an optimally tuned hybrid (PBE-based, with a spin-orbit correction) gives Au2Ga2TeS3 (C2, No. 5) a calculated energy difference ΔEg between the smallest direct and fundamental band gaps using the optimally tuned (OT) hybrid of 0.17 eV.
an optimally tuned hybrid (PBE-based, with a spin-orbit correction) gives NaSbTe2 (R-3m) a calculated energy difference ΔEg between the smallest direct and fundamental band gaps using the optimally tuned (OT) hybrid of 0.18 eV.
an optimally tuned hybrid (PBE-based, with a spin-orbit correction) predicts that YInS3 (P21/m, No. 11) has a calculated energy difference ΔEg between the smallest direct and fundamental band gaps using the optimally tuned (OT) hybrid of 0.00 eV.
an optimally tuned hybrid (PBE-based, with a spin-orbit correction) gives NaLi2Sb (Fm-3m, No. 225) a calculated energy difference ΔEg between the smallest direct and fundamental band gaps using the optimally tuned (OT) hybrid of 1.33 eV.
an optimally tuned hybrid (PBE-based, with a spin-orbit correction) predicts that Ruddlesden–Popper Ba3Zr2O7 has a calculated energy difference ΔEg between the smallest direct and fundamental band gaps using the optimally tuned (OT) hybrid of 0.13 eV.
an optimally tuned hybrid (PBE-based, with a spin-orbit correction) gives AgCdVO4 (Pnma, No. 62) a calculated energy difference ΔEg between the smallest direct and fundamental band gaps using the optimally tuned (OT) hybrid of 0.11 eV.
an optimally tuned hybrid (PBE-based, with a spin-orbit correction) predicts that YTa3O9 (P21) has a calculated energy difference ΔEg between the smallest direct and fundamental band gaps using the optimally tuned (OT) hybrid of 0.16 eV.
an optimally tuned hybrid (PBE-based) predicts that scandium sesquioxide (R-3c, No. 167) has a calculated energy difference ΔEg between the smallest direct and fundamental band gaps using the optimally tuned (OT) hybrid of 0.16 eV, a tuned fraction of short-range exact exchange of 26.7 % and a position variance ⟨r²⟩ − ⟨r⟩² of the tuning Wannier function of 1.10 Å².
an optimally tuned hybrid (PBE-based, with a spin-orbit correction) predicts that AlAsSe3 (Cmc21, No. 36) has a calculated energy difference ΔEg between the smallest direct and fundamental band gaps using the optimally tuned (OT) hybrid of 0.30 eV.
an optimally tuned hybrid (PBE-based, with a spin-orbit correction) predicts that Zn2InSbO6 (R3, No. 146) has a calculated energy difference ΔEg between the smallest direct and fundamental band gaps using the optimally tuned (OT) hybrid of 0.00 eV.
an optimally tuned hybrid (PBE-based, with a spin-orbit correction) gives Ruddlesden-Popper Ba2ZrO4 (I4/mmm) a calculated energy difference ΔEg between the smallest direct and fundamental band gaps using the optimally tuned (OT) hybrid of 0.16 eV.
an optimally tuned hybrid (PBE-based, with a spin-orbit correction) predicts that K4Zr5O12 (P-3m1, No. 164) has a calculated energy difference ΔEg between the smallest direct and fundamental band gaps using the optimally tuned (OT) hybrid of 0.00 eV.
an optimally tuned hybrid (PBE-based) predicts that KHoO2 (R-3m, No. 166) (remark: 4f levels left out) has a calculated energy difference ΔEg between the smallest direct and fundamental band gaps using the optimally tuned (OT) hybrid of 0.07 eV, a tuned fraction of short-range exact exchange of 26.9 % and a position variance ⟨r²⟩ − ⟨r⟩² of the tuning Wannier function of 1.27 Å².
an optimally tuned hybrid (PBE-based, with a spin-orbit correction) predicts that Sr2CdAs2 (Cmc21, No. 36) has a calculated energy difference ΔEg between the smallest direct and fundamental band gaps using the optimally tuned (OT) hybrid of 0.00 eV.
an optimally tuned hybrid (PBE-based, with a spin-orbit correction) predicts that spinel ZnGa2O4 (Fd-3m) has a calculated energy difference ΔEg between the smallest direct and fundamental band gaps using the optimally tuned (OT) hybrid of 0.19 eV.
an optimally tuned hybrid (PBE-based, with a spin-orbit correction) gives cubic La2O3 (Ia-3) a calculated energy difference ΔEg between the smallest direct and fundamental band gaps using the optimally tuned (OT) hybrid of 0.12 eV.
an optimally tuned hybrid (PBE-based, with a spin-orbit correction) gives α-ZnP2O6 (C2/c) a calculated energy difference ΔEg between the smallest direct and fundamental band gaps using the optimally tuned (OT) hybrid of 0.04 eV.
an optimally tuned hybrid (PBE-based, with a spin-orbit correction) predicts that GaAl4Sb5 (Imm2) has a calculated energy difference ΔEg between the smallest direct and fundamental band gaps using the optimally tuned (OT) hybrid of 0.33 eV.
an optimally tuned hybrid (PBE-based, with a spin-orbit correction) predicts that LaCuTeS (P21/c) has a calculated energy difference ΔEg between the smallest direct and fundamental band gaps using the optimally tuned (OT) hybrid of 0.00 eV.
an optimally tuned hybrid (PBE-based, with a spin-orbit correction) predicts that AgTaP2O6(P2O7) (P212121, No. 19) has a calculated energy difference ΔEg between the smallest direct and fundamental band gaps using the optimally tuned (OT) hybrid of 0.00 eV.
an optimally tuned hybrid (PBE-based, with a spin-orbit correction) predicts that Ga3AlP4 (I-42m, No. 121) has a calculated energy difference ΔEg between the smallest direct and fundamental band gaps using the optimally tuned (OT) hybrid of 0.02 eV.
an optimally tuned hybrid (PBE-based, with a spin-orbit correction) gives Mg2CdZn2Se5 (Imm2, No. 44) a calculated energy difference ΔEg between the smallest direct and fundamental band gaps using the optimally tuned (OT) hybrid of 0.00 eV.
an optimally tuned hybrid (PBE-based) predicts that Li2BeSiO4 (Pc) has a calculated energy difference ΔEg between the smallest direct and fundamental band gaps using the optimally tuned (OT) hybrid of 0.29 eV, a tuned fraction of short-range exact exchange of 37.2 % and a position variance ⟨r²⟩ − ⟨r⟩² of the tuning Wannier function of 0.90 Å².
an optimally tuned hybrid (PBE-based, with a spin-orbit correction) gives KPbIO6 (P312, No. 149) a calculated energy difference ΔEg between the smallest direct and fundamental band gaps using the optimally tuned (OT) hybrid of 0.08 eV.
an optimally tuned hybrid (PBE-based, with a spin-orbit correction) predicts that BaMg2O3 (P-3m1, No. 164) has a calculated energy difference ΔEg between the smallest direct and fundamental band gaps using the optimally tuned (OT) hybrid of 0.35 eV.
an optimally tuned hybrid (PBE-based, with a spin-orbit correction) gives chalcopyrite CuBS2 a calculated energy difference ΔEg between the smallest direct and fundamental band gaps using the optimally tuned (OT) hybrid of 0.00 eV.
an optimally tuned hybrid (PBE-based, with a spin-orbit correction) gives stannite-type AZTS a calculated energy difference ΔEg between the smallest direct and fundamental band gaps using the optimally tuned (OT) hybrid of 0.00 eV.
an optimally tuned hybrid (PBE-based, with a spin-orbit correction) gives BaSrZr2O6 (P4/mmm) a calculated energy difference ΔEg between the smallest direct and fundamental band gaps using the optimally tuned (OT) hybrid of 0.30 eV.
an optimally tuned hybrid (PBE-based, with a spin-orbit correction) predicts that scheelite thorium orthogermanate has a calculated energy difference ΔEg between the smallest direct and fundamental band gaps using the optimally tuned (OT) hybrid of 0.00 eV.
an optimally tuned hybrid (PBE-based, with a spin-orbit correction) gives MgZn4S5 (P3m1, No. 156) a calculated energy difference ΔEg between the smallest direct and fundamental band gaps using the optimally tuned (OT) hybrid of 0.00 eV.
an optimally tuned hybrid (PBE-based, with a spin-orbit correction) predicts that Lu6In5BO18 (Cm, No. 8) has a calculated energy difference ΔEg between the smallest direct and fundamental band gaps using the optimally tuned (OT) hybrid of 0.36 eV.
an optimally tuned hybrid (PBE-based, with a spin-orbit correction) gives yttrium orthoborate (Pnma, No. 62) a calculated energy difference ΔEg between the smallest direct and fundamental band gaps using the optimally tuned (OT) hybrid of 0.00 eV.